Computed values

| Formula | Case | Functional | Remark | net N GPC at 100 °C [atoms/nm²] | net Ta GPC at 100 °C [atoms/nm²] | net N GPC at 200 °C [atoms/nm²] | net Ta GPC at 200 °C [atoms/nm²] | net N GPC at 300 °C [atoms/nm²] | net Ta GPC at 300 °C [atoms/nm²] |
|---|---|---|---|---|---|---|---|---|---|
| thermal ALD of TaN on N-terminated ε-TaN(10-11) from Ta(N(CH3)2)5, then NH3, then H2 | doses: 10 Pa for 2 s then 100 Pa for 10 s then 100 Pa for 10 s, with 5 s purges | a mean-field microkinetic model on r2SCAN+rVV10//rev-vdW-DF2 (worse than guessing on published processes) | this model missed its lab check; the model lacks some of a nitride's states, so a lack of growth may be false; the model has no sink for the precursor's carbon, so any that stays limits growth; no growth of TaN; that may be false, as this functional puts deposition too far uphill | 0.033 | 0.00 | 0.00 | 0.00 | 0.012 | 0.0084 |